{"compound": "Te1 Zr7", "space_group": "Fm-3m", "system": "neutral interstitial hydrogen atom (H(i)), calculated in a cell of 32 atoms", "method": "r²SCAN", "maximum host-atom displacement [Å]": 0.116}
{"compound": "Ga5AlP2As4", "space_group": "P3m1", "system": "neutral P interstitial, 36-atom cell", "method": "r²SCAN", "maximum host-atom displacement [Å]": 1.357}
{"compound": "Al1 As4 In5 N2", "space_group": "P3m1", "system": "neutral interstitial hydrogen atom (H(i)), calculated in a cell of 36 atoms", "method": "r²SCAN", "maximum host-atom displacement [Å]": 0.700}
{"compound": "Ba1 Pd1 Sr3", "space_group": "I4mm", "system": "neutral interstitial barium (Ba(i)), calculated in a cell of 25 atoms", "method": "r²SCAN", "maximum host-atom displacement [Å]": 2.400}
{"compound": "Ge1 S5 Sr4", "space_group": "I4", "system": "neutral vacancy on the sulfur sublattice (V(S)) (5-fold site), calculated in a cell of 40 atoms", "method": "HSE", "maximum host-atom displacement [Å]": 0.150}
{"compound": "LuGe2TaO8", "space_group": "I-4", "system": "neutral O vacancy (site 2 of 2), 24-atom cell", "method": "HSE", "maximum host-atom displacement [Å]": 0.378}
{"compound": "Ga8 S2 Se5 Te1", "space_group": "Pm", "system": "neutral interstitial tellurium (Te(i)), calculated in a cell of 32 atoms", "method": "r²SCAN+D3(BJ)", "maximum host-atom displacement [Å]": 0.643}
{"compound": "Br1 Cl1 K6 O2", "space_group": "Cmmm", "system": "neutral interstitial lithium atom (Li(i)), calculated in a cell of 30 atoms", "method": "r²SCAN", "maximum host-atom displacement [Å]": 1.958}
{"compound": "Al1 O6 Ta1 Zr1", "space_group": "P42nm", "system": "neutral interstitial oxygen (O(i)), calculated in a cell of 36 atoms", "method": "r²SCAN", "maximum host-atom displacement [Å]": 1.000}
{"compound": "Bi5 Sr8 Zn1", "space_group": "I-4", "system": "neutral interstitial hydrogen atom (H(i)), calculated in a cell of 28 atoms", "method": "r²SCAN", "maximum host-atom displacement [Å]": 0.189}
{"compound": "Al4 Si1 Sr2 Zn3", "space_group": "P-4m2", "system": "neutral interstitial hydrogen atom (H(i)), calculated in a cell of 30 atoms", "method": "r²SCAN", "maximum host-atom displacement [Å]": 0.115}
{"compound": "Ag2 Hg1 Se2 Si1 Te2", "space_group": "C2", "system": "neutral interstitial copper atom (Cu(i)), calculated in a cell of 32 atoms", "method": "r²SCAN", "maximum host-atom displacement [Å]": 0.948}
{"compound": "Ag1 Ba1 S2 Se1 Y1", "space_group": "Cmcm", "system": "neutral interstitial barium (Ba(i)), calculated in a cell of 36 atoms", "method": "r²SCAN", "maximum host-atom displacement [Å]": 1.526}
{"compound": "As3 P1 S2 Sc6", "space_group": "C2/m", "system": "neutral interstitial scandium (Sc(i)), calculated in a cell of 36 atoms", "method": "r²SCAN", "maximum host-atom displacement [Å]": 0.484}
{"compound": "Ca5 F2 N4 Nb1", "space_group": "Amm2", "system": "neutral interstitial calcium (Ca(i)), calculated in a cell of 36 atoms", "method": "r²SCAN", "maximum host-atom displacement [Å]": 1.473}
{"compound": "Ag2 Au7", "space_group": "P-31m", "system": "neutral interstitial argon atom (Ar(i)), calculated in a cell of 27 atoms", "method": "r²SCAN", "maximum host-atom displacement [Å]": 0.503}
{"compound": "Bi2 Ca1 O6", "space_group": "P-31m", "system": "neutral interstitial helium atom (He(i)), calculated in a cell of 27 atoms", "method": "r²SCAN", "maximum host-atom displacement [Å]": 0.053}
{"compound": "Ti2S3", "space_group": "P-31c", "system": "neutral Ti interstitial, 40-atom cell", "method": "r²SCAN", "maximum host-atom displacement [Å]": 0.060}
{"compound": "Ag1 Pd9 Pt2", "space_group": "P4/mmm", "system": "neutral interstitial oxygen atom (O(i)), calculated in a cell of 24 atoms", "method": "r²SCAN", "maximum host-atom displacement [Å]": 0.203}
{"compound": "hP16-WB3", "system": "neutral interstitial nitrogen atom (N(i)), calculated in a cell of 48 atoms", "method": "r²SCAN", "maximum host-atom displacement [Å]": 0.283}
{"compound": "Al2 As3 Ga3 Sb2", "space_group": "Imm2", "system": "neutral interstitial arsenic (As(i)), calculated in a cell of 30 atoms", "method": "r²SCAN", "maximum host-atom displacement [Å]": 1.138}
{"compound": "Hf3 Se8 Ta1", "space_group": "P-3m1", "system": "neutral interstitial oxygen atom (O(i)), calculated in a cell of 36 atoms", "method": "r²SCAN+D3(BJ)", "maximum host-atom displacement [Å]": 2.455}
{"compound": "Al6 As3 In1 P4", "space_group": "R3m", "system": "neutral interstitial hydrogen atom (H(i)), calculated in a cell of 42 atoms", "method": "r²SCAN", "maximum host-atom displacement [Å]": 0.319}
{"compound": "Pt2 S3 Se5 Sn2", "space_group": "P3m1", "system": "neutral interstitial tin (Sn(i)), calculated in a cell of 48 atoms", "method": "r²SCAN+rVV10", "maximum host-atom displacement [Å]": 0.470}
{"compound": "Hg1 Pb1 Te4 Zn2", "space_group": "Pmm2", "system": "neutral interstitial tellurium (Te(i)), calculated in a cell of 32 atoms", "method": "r²SCAN", "maximum host-atom displacement [Å]": 1.708}
{"compound": "BaSrPt8B2", "space_group": "P6/mmm", "system": "neutral Pt vacancy (13-fold site), 36-atom cell", "method": "r²SCAN", "maximum host-atom displacement [Å]": 0.146}
{"compound": "Zr4AsN2S", "space_group": "P-6m2", "system": "neutral N interstitial, 32-atom cell", "method": "r²SCAN", "maximum host-atom displacement [Å]": 0.174}
{"compound": "As1 La4 Te7", "space_group": "P-4m2", "system": "neutral interstitial arsenic (As(i)), calculated in a cell of 24 atoms", "method": "r²SCAN", "remark": "doubtful: the cell's symmetry or starting geometry may have kept it from a lower structure", "maximum host-atom displacement [Å]": 0.335}
{"compound": "Ag2 Al6 Ga1", "space_group": "C2/m", "system": "neutral interstitial neon atom (Ne(i)), calculated in a cell of 27 atoms", "method": "r²SCAN", "maximum host-atom displacement [Å]": 2.663}
{"compound": "Ge1 Si10 Sn3", "space_group": "R3m", "system": "neutral vacancy on the tin sublattice (V(Sn)) (site 1 of 3), calculated in a cell of 42 atoms", "method": "r²SCAN", "maximum host-atom displacement [Å]": 2.396}
{"compound": "Bi1 La2 Pd2", "space_group": "P4/mbm", "system": "neutral bismuth-on-lanthanum antisite (Bi(La)), calculated in a cell of 30 atoms", "method": "r²SCAN", "maximum host-atom displacement [Å]": 0.374}
{"compound": "O3-NaTiS2", "system": "neutral interstitial sodium (Na(i)), calculated in a cell of 28 atoms", "method": "r²SCAN", "maximum host-atom displacement [Å]": 0.431}